Formula	Space group	System	Functional	Remark	Result
CsHg2GaTe4	I222	-	DD-r2SCANH	-	computed band gap 2.2 eV
C3H12AlN	R3m, no. 160	(11-20) plane strained biaxially by +2.4%	rVV10	-	mean electron mass 1.61 electron masses
Nb5W4Mo	P4/mmm, no. 123	-	r²SCAN	-	energy of formation -0.1 eV per atom
In2AlGaSe6	R3m, no. 160	uniaxial strain ε = -0.75% along [11-20]	rev-vdW-DF2	-	mean electron mass 0.10 electron masses
PtCoNi	P3m1	-	r²SCAN	-	net moment 1.0 μB per atom
In3Al2P2As3	Imm2, no. 44	-	r²SCAN	-	computed smallest direct gap 1.174 eV
Li2GeTe3	Cc, no. 9	-	HSE12	-	computed band gap 1.3 eV
Mg6Si2NF	Fm-3m, no. 225	-	GGA-PBEsol	without LO-TO splitting	top optical phonon 572 cm⁻¹
WTiSiC3	P3m1, no. 156	-	LAK	-	volume 12 Å³ per atom
Ag5Te2Cl	C2/m, no. 12	-	HSE	-	mean distance from the Te site to its 5 nearest neighbours 2.759 Å
Y3AlTe6	R-3, no. 148	-	MACE-MPA-0 (machine-learned potential)	-	bulk modulus 34 GPa
ZrTaSiGe	Pmmm, no. 47	-	revTPSS	-	energy of formation -0.4 eV per atom
Mg2Zn3Te2O3	P1, no. 1	-	HSE	-	computed band gap 1.5 eV
SrPr2Sc2O7	I4/mmm	-	r²SCAN	-	largest spin moment on one atom 1.820 μB
Nb2SSeTe2	P3m1, no. 156	P3m1 chemical order, 20% hetero-pairs	PET-OMAD-S (machine-learned potential)	doubtful: it includes the strain energy of another functional's geometry	energy of formation -0.7 eV per atom
CaAs2O4	I4/mmm	-	HSE	doubtful: it includes the strain energy of another functional's geometry	energy of formation -1.5 eV per atom